Computed values

Crystal	Case	Functional	Remark	Change in the electron barrier on polarization switching (pointing away from the electrode minus toward it) [eV]
a shorted capacitor of polar (Pca21) Hf0.5Zr0.5O2 (001) between W(110) electrodes	8 cation planes thick, ordered alloy, bcc W strained to fit the film, abrupt single-domain model, polarization counted from cubic fluorite, with 1/2 N added for each outermost cation at its top interface, at the top electrode	LDA on r2SCAN+rVV10 geometries	the same calculation in r2SCAN+rVV10 missed its lab check; includes any change in the interface's bonding	-0.21